crystal  case  theory  result
aqueous species Y(C6H6O7)(H2O)5⁺  square antiprismatic, singlet, ligand bound by 1 alcohol OH and 2 carboxyl O, protonated at carboxyl O and coordinated alcohol O; ligand, in any protonation state: citrate  ωB97M-V/SMD//B3LYP-D4 with no outer waters  IAO-derived charge on the yttrium atom 1.43 e; ligand IAO charge, citrate -1.26 e; mean q_IAO per H₂O ligand 0.17 e; charge of the most positive hydrogen atom in the intrinsic atomic orbital basis 0.435 e
[Y(HSO4)(H2O)8]²⁺ dissolved in water  tricapped trigonal prismatic, singlet, ligand bound by 1 sulfuryl O, protonated at sulfuryl O; ligand, in any protonation state: sulfate  ωB97M-V/SMD//B3LYP-D4 with no outer waters  IAO-derived charge on the yttrium atom 1.45 e; intrinsic atomic orbital charge on the hydrogen sulfate ligand -0.8 e; mean q_IAO per H₂O ligand 0.17 e; charge of the most positive hydrogen atom in the intrinsic atomic orbital basis 0.437 e